Computed values

When h-BN (space group P63/mmc) (+0.75% biaxial strain in the (0001) plane) is calculated with GW (G0W0@PBE), the calculated E_gap is 4.83 eV. Experiment gives unstrained BN (h-BN, P63/mmc) a band gap of 6.1 eV.
When AgAlSSe (space group R3m) (+1.5% (0001) biaxial strain) is calculated with DFT-PBEsol, the calculated E_gap is 0.00 eV.
When the manganese ruthenium arsenide MnRuAs (space group P-62m) (P = 4.5 GPa) is calculated with DFT (LDA), the calculated E_gap is 0.00 eV.
We ran DFT (LDA) on intermetallic PtNiCu3 (space group P3m1) and found that its calculated E_gap is 0.00 eV.
We ran DFT-r2SCAN on Ag2Co2AlGaO6 (space group Pmm2) (remark: not the ground state) and found that its calculated E_gap is 0.00 eV.
We ran r2SCAN+rVV10 on the yttrium scandium gallium nitride YSc4GaN6 (space group Cm) and found that its calculated E_gap is 0.81 eV.
We ran AM05 on the hafnium tin oxide HfSnO4 (space group P-4m2) and found that its calculated E_gap is 1.86 eV.
When TiSiO4 (space group I-4) is calculated with GW (G0W0@LDA), the calculated E_gap is 7.25 eV.
When LaAl3O6 (space group R3) is calculated with HSE06@PBE, the calculated E_gap is 6.33 eV.
When the rubidium copper oxide Rb3CuO2 (space group R-3c) is calculated with HSEsol, the calculated E_gap is 2.91 eV.
When the tantalum niobium antimonide TaNbSb2 (space group Imm2) (+0.8% (100) biaxial strain) is calculated with DFT-PBEsol, the calculated E_gap is 0.00 eV.
When the lanthanum gallium germanide LaGaGe (space group P-6m2) is calculated with DFT-PBE, the calculated E_gap is 0.00 eV.